Simulation summary

- HfTiMo2N2 (space group Pm): HISS density of states N(E) averaged over approximately EF ± 0.4 eV 0.326 states/eV per atom
- Co4InSe8 (space group F-43m), neutral In-on-Co antisite, 26-atom cell: rMS-RPBEl density of states N(E) averaged over approximately EF ± 0.4 eV 0.489 states/eV per atom